DFT results

crystal & case & theory & remark & result \\
\hline
a-GaZnO (Ga:Zn = 1:5) & Ga atom (bonded to 5 O at 1.86 to 2.01 Å), quenched, defect-free, sample ID 6 & r2SCAN with semicore states & such values missed their lab check; a learned potential made the glass & quadrupole interaction constant C_Q of the ⁷¹Ga nucleus 3.4 MHz \\
the reaction Zr(CH3O)(MeCp)2(CH3)* → Zr(cyclo[C(CH3)CHCCHCH])(CH3O)(MeCp)(CH3)* + H* on Al-terminated D023-ZrAl3(110) & - & harmonic transition-state theory on RPBE//rev-vdW-DF2 & the reactant is unbound in this method, so this means little & log10 k$_{fwd}$ (s⁻¹) at 200 °C 3.3; log10 k$_{fwd}$ (s⁻¹) at 300 °C 5.0; log10 k$_{fwd}$ (s⁻¹) at 400 °C 6.2 \\
Ge-I & pair made of a single vacancy and As at a substitutional site, net spin moment: 0 μB for charge -1, 1 μB for charge -2 & DD-r2SCAN & the spin is unsure; other motions may carry the capture; depends on the cell's size; such barriers missed their lab check, and real ones can be far lower & E$_{b}$ (Marcus), hole capture, q = -2 0.93 eV \\
amorphous In-Ga-Zn-O (In:Ga:Zn = 1:3:2) & Zn atom (bonded to 2 O and 1 H; to 3 O without the defect; 1.51 Å from the defect) at an O vacancy with one H 2.1 Å away (charge -1; as H on metal; the missing O was bonded to 1 In, 1 Ga and 1 Zn; the metals nearest to the vacant site are Zn at 1.5 Å, Ga at 1.6 Å, In at 2.4 Å, Ga at 3.1 Å and Zn at 3.3 Å) & r²SCAN & not checked against measurements; a learned potential made the glass; the structure isn't a minimum in HSE06; metals trap two of the electrons, and in HSE06 such forms are almost never as stable as charge +1; without the cell's charged background, about 0.2 eV higher per unit of positive charge; with the core hole its sign may differ & initial-state zinc 1s core-electron binding energy minus its mean value in the film without defects 1.03 eV; ΔE$_{B}$(Zn 1s, initial state) with respect to the same site in the defect-free cell 0.37 eV \\